formula	symmetry	case	functional	remark	result
Ta-doped Zn2SnO4 (P4122) with 6.25% of the Sn sites substituted (7.7×10²⁰ cm⁻³)	-	periodically repeated neutral dopants, lattice constants fixed at the undoped r2SCAN values, no SOC	LAK on r2SCAN geometries	the same calculation in HSE06 missed its lab check	rise of the absorption edge (undoped host with as many electrons in rigid bands) 0.942 eV; optical effective mass (undoped host with as many electrons in rigid bands) 0.400 m_e; unscreened plasma energy (undoped host with as many electrons in rigid bands) 1.63 eV
surface reaction SiHCl3* → SiHCl2* + Cl* on CoSi (100), Co/Si-terminated, carrying 8.5 Cl per nm² beforehand	-	simulation cell of 1.17 nm² in the surface plane	r2SCAN+rVV10//rev-vdW-DF2	not checked against measurements; the surface itself rearranges; the layer rearranges into a higher form than its reference, and a lower one may exist; the energy of spin polarization is rev-vdW-DF2's; the slab's lower magnetic state isn't used	reaction energy (each species adsorbed separately) 2.22 eV
a-GeS2	-	one CO molecule, most favorable site in one cell, center to nearest glass atom 3.73 Å before insertion, shortest contact after insertion 3.42 Å for O–S	PBE0-D3(BJ) on r2SCAN+rVV10 geometries	not checked against measurements; a learned potential made the glass	solution energy (from the free gas, negative if bound) -0.31 eV
amorphous SiO2 of ordinary density, built by bond switching	-	reaction Si-O + HCl → Si-Cl + H-O of one molecule with one Si-O bond, at one 1.62 Å bond picked for a low transition state, with the attacked Si bonded to 4 O, and the leaving O to 2 Si at an angle of 122° to the bond	r2SCAN+rVV10	not checked against measurements; the glass is a bond-switching model	energy of the molecule beside the bond before it reacts (relative to the free gas and the empty glass) -0.13 eV
amorphous mixed oxide of indium, gallium and zinc in the atomic proportions 3:2:1	-	Ga atom (bonded to 4 O; 2.86 Å from the defect) at interstitial H (charge -1; as H on metal; nearest metals Ga at 1.7 Å, Ga at 1.9 Å, Ga at 2.8 Å, Ga at 2.9 Å and In at 3.3 Å)	HSE06 on r2SCAN geometries	such values missed their lab check; a learned potential made the glass; usually not the lowest form at this charge; the sign means little, as η is near 1	quadrupole coupling C_Q of ⁷¹Ga -7.7 MHz
an NbOI2-type monolayer of NbOI2	-	at -2% strain along the halogen-bridged axis with the other axis held, relaxed from a polar start	LDA	not checked against measurements; it has no polar well	lattice constant along the metal-oxygen chain axis 3.834 Å; lattice constant along the halogen-bridged axis 7.254 Å; thickness between its outer atomic planes 4.57 Å; metal dimerization (long minus short metal-metal distance across the halogen bridges) 1.186 Å; 2D stress along the metal-oxygen chain axis (positive if tensile) -0.05 N/m; 2D stress along the halogen-bridged axis (positive if tensile) -1.48 N/m
Ge interstitial in a-ZrO2	-	mean over the most stable site of each cell	r2SCAN	not checked against measurements; a learned potential made the glass; charge or spin leaves the guest in some cells	transition level above valence band (+2/0) 3.16 eV
TiN	Fm-3m	yttrium-for-titanium substitution (Y_Ti)	RPBE on r2SCAN geometries	not checked against measurements	solution energy (against bulk Y and bulk Ti) 1.42 eV
Pt interstitial in a-Ti38B25N37	-	largest interstitial voids as initial sites, relaxed, arithmetic mean over sites	r2SCAN	a learned potential made the glass	Bader charge of Pt (at the easiest hop's saddle) -0.77 e; Bader volume of Pt (at the easiest hop's saddle) 21.4 Å³; magnetic moment of Pt (at the easiest hop's saddle) 0 μB; distance from Pt to its nearest atom (at the easiest hop's saddle) 2.08 Å
Si(111):F with a single F on every topmost Si atom	-	Al atom (in C2H6AlCl; bonded to 2 C and Cl, and to F of the surface) of reacted AlMe2Cl (turned into C2H6AlClF (with F from the slab, on Si)), 0.87 nm⁻² coverage	r2SCAN+rVV10	an idealized termination; other products may be lower	bond length Al-C 1.93 Å; bond length Al-Cl 2.54 Å; bond length Al-F (to the surface) 1.72 Å; height above the adsorbate-free surface's top heavy atom 1.6 Å
an O vacancy with added N near the interface of amorphous Al2O3 on bixbyite In2O3(001)	-	4.7 Å into the bixbyite In2O3 from interface 1	HSE06	one site in one model; the defect moves or rebonds away from this site; includes a wider rearrangement of the stack; not checked against measurements	passivation reaction energy (negative if exothermic) exchanging atoms with N2 molecules (Fermi level at mid-gap of bixbyite In2O3) 2.77 eV
(0001) surface of β-Si3N4 bearing 6.0 NH2 and 6.0 NH per square nanometer	-	band of the Si-N stretch of NH2 bonded to Si (one mode per cell) at the reacting site after the step N-H* + N-HfCl3* → (N)2HfCl2* + HCl (earlier: HfCl4 binds at N-H and loses Cl as HCl), lateral cell size 1.5 nm²	rev-vdW-DF2	the product may have lower forms	mean length of the stretching bonds 1.711 Å
single H trapped at an O vacancy in amorphous In–Sb–O with an In:Sb cation ratio of 5:1	-	averaged across sites, E_F at the CBM, relative to half the O2 and half the H2 energies	HSE06 (relaxed in HSE06)	a learned potential made the glass; not checked against measurements; some of its traps are shallow in r2SCAN, and may ionise in a larger cell	formation energy (charge -1) 4.19 eV
amorphous mixed oxide of indium, gallium and zinc in the atomic proportions 1:3:6	-	O atom (of a hydroxyl; neighbours Ga at 1.88 Å (which has 4 O), Zn at 2.03 Å (4 O); H at 0.985 Å; 0.99 Å from the defect) at interstitial H (charge -1; as a hydroxyl; nearest metals Zn at 2.2 Å, Zn at 2.4 Å, Ga at 2.4 Å, Zn at 2.7 Å and Zn at 2.8 Å)	r2SCAN	not checked against measurements; a learned potential made the glass; metals trap two of the electrons, and in HSE06 such forms are almost never as stable as charge +1; includes a lasting rearrangement of the glass; without the cell's charged background, about 0.2 eV higher per unit of positive charge; with the core hole its sign may differ	initial-state O 1s binding-energy shift (relative to its element's mean in the defect-free film) 1.16 eV; initial-state O 1s binding-energy shift (relative to the same atom without the defect) 1.25 eV
Co interstitial in a-Na2Si2O5	-	q = +1 e, Fermi level in mid-gap, arithmetic mean over the global-minimum sites of the cells	r2SCAN+rVV10 on r2SCAN geometries	not checked against measurements; a learned potential made the glass	solution energy (against bulk Co) 1.37 eV; solution energy (against a free Co atom) -3.52 eV
gaseous GaCl(NMe2)	-	name: chloro(dimethylamido)gallium	binary-encounter-Bethe (BEB) theory on G0W0 levels//ωB97X-D3(BJ)	not checked against measurements	total electron-impact ionization cross section at 70 eV 15.1 Å²; total electron-impact ionization cross section at 100 eV 14.6 Å²; total electron-impact ionization cross section at 200 eV 11.7 Å²; total electron-impact ionization cross section at 500 eV 7.06 Å²; total electron-impact ionization cross section at 1000 eV 4.38 Å²
TaSi2	P6_222	vacancy-mediated migration of beryllium, substitutional on the Si site, paired with V_Si	PBEsol on r2SCAN geometries	the same calculation in r2SCAN missed its lab check	activation energy of diffusion at a fixed vacancy concentration 0.99 eV
Si/Ce co-substituted Pca2₁ HfO2 (Si on 3.12% of cation sites, Ce on 3.12% of cation sites)	-	stress-free, one SQS (Hf30SiCeO64), homogeneous switching, polar layers become spacers and spacers become polar	r2SCAN+rVV10	not checked against measurements	energy of the reversed state relative to the start, with the dopants left in place 1.1 meV per formula unit; spontaneous polarization (half the charge switched along c) 47.9 μC/cm²
RuAl(110) slab with Al/Ru termination carrying adsorbed Al(CH3CH(CH2)CH3)F2	-	-	rev-vdW-DF2	-	longest C-C bond length within the adsorbate 1.54 Å; C-H bond length within the adsorbate 1.15 Å; Al-F bond length within the adsorbate 1.69 Å
the aqueous oxidation of the Si-Si bond of Si(SiH3)F2-SiH3 (a cluster model of silicon) by H2O2	-	6 further explicit waters, etchant at 1 mol/L, multistep oxidation	LC-ωPBE-D3(BJ)/SMD//B3LYP-D4	this method missed its lab check	Gibbs energy barrier at 25 °C (largest rise from the reactants or any minimum reached first) 85.0 kJ/mol; log10 of the Eyring rate per bond in s⁻¹ (25 °C, 1 mol/L of etchant) -2.1
clean Mo(110) surface	-	C atom (bonded to 3 H and N; one of 4 alike) of intact adsorbed Mo(NtBu)2(NMe2)2, 0.65 nm⁻² coverage	r2SCAN+rVV10	at best metastable, as a reacted form is lower	shortest bond length C-H 1.10 Å; longest bond length C-H 1.11 Å; bond length C-N 1.46 Å; height above the adsorbate-free surface's top heavy atom 2.6 Å
substitutional Ga on the Ta site in amorphous TaB2	-	mean of the per-site values	RPBE on r2SCAN geometries	not checked against measurements; a learned potential made the glass; sites were chosen for an easy hop of the host's atom	barrier to hop into a neighbouring Ta vacancy 0.26 eV
bixbyite In2O3	-	rhenium-for-indium substitution (Re_In), charge +4, on the In site with 6 O at 2.13 to 2.23 Å, atom: O with 1 Re at 1.83 Å and 3 In at 2.38 to 2.49 Å, 1.8 Å from the defect	HSE06 ΔSCF on r2SCAN geometries	such values missed their lab check	core-level O 1s binding-energy shift (relative to the perfect crystal) 2.89 eV
zinc blende GaAs	-	tin–vacancy complex (Sn_Ga–V_Ga), net magnetization 1 μB (q = -1), 0 μB (q = -2)	HISS	such values missed their lab check	emission width at 0 K (electron capture at charge -1) 0.18 eV; emission width at 0 K (hole capture at charge -2) 0.10 eV